First-principles data

In the lab, CrSb (P63/mmc) shows a density of 7.11 g/cm³ (hexagonal, 298 K). When NiAs-type CrSb is calculated with r²SCAN+rVV10, the mass density is 7.02 g/cm³, the signed distance to the hull of all other phases (positive above) is -81 meV atom⁻¹, the cohesive energy is 3.42 eV per atom and the DOS at the Fermi level is 0.40 per eV per atom.
When tetragonal Sr₃AlHO₄ [I4/mcm] is calculated with r2SCAN, the mass density is 4.65 g/cm³, the signed distance to the hull of all other phases (positive above) is -24 meV atom⁻¹ and the cohesive energy is 5.27 eV per atom.